First-principles data

r²SCAN gives cleavage fracture on a (111) plane decorated with As_Si substitutional defects in cubic Si (silicon) [Fd-3m, no. 227] (As in the uncleaved crystal, As areal density 7.8 nm⁻², i.e. 1 per 2D primitive cell, uncharged cell, interlayer spacing 2.36 Å at the cut) (remark: the guests' form in the crystal is probably only metastable) a Bader charge on As of -1.06 e, a closest As-Si contact of 2.39 angstrom and a sheet-normal dilatation of 0.03 angstrom.
r²SCAN gives Os on Ga's site in CuAu-I ordered InGaAs2 [P-4m2] (In and Ga in alternate (001) planes (the real alloy is mostly random), charge +1) an avg. Bader charge (4 As sites, 2.4 Å from defect center) of -0.46 e, a Bader charge on a single Ga atom at 4.1 Å from the defect centre of 0.66 e, an avg. Bader charge (3 Ga sites, 4.2 Å from defect center) of 0.66 e and an avg. Bader charge (8 In sites, 4.2 Å from defect center) of 0.69 e.
r²SCAN gives the Mg_Ga–H_i complex in zinc-blende gallium(III) arsenide [F-43m, no. 216] (charge state 0) a Bader charge on a single As atom at 2.4 Å from the defect centre of -0.23 e, a Bader charge on a single As atom at 2.6 Å from the defect centre of -0.96 e, an avg. Bader charge (2 As sites, 2.9 Å from defect center) of -0.99 e, an avg. Bader charge (2 Ga sites, 3.7 Å from defect center) of 0.66 e, a Bader charge on a single Ga atom at 3.8 Å from the defect centre of 0.66 e and an avg. Bader charge (2 Ga sites, 3.9 Å from defect center) of 0.67 e.
r²SCAN gives the Va_Al–Va_As complex in zinc-blende aluminum arsenide (charge state 0) a Bader charge on a single As atom at 2.8 Å from the defect centre of -1.80 e, an avg. Bader charge (2 As sites, 2.9 Å from defect center) of -1.80 e, an avg. Bader charge (3 Al sites, 3.6 Å from defect center) of 1.89 e, an avg. Bader charge (4 Al sites, 4.1 Å from defect center) of 1.96 e, an avg. Bader charge (2 Al sites, 4.2 Å from defect center) of 1.97 e and an avg. Bader charge (3 Al sites, 4.9 Å from defect center) of 1.97 e.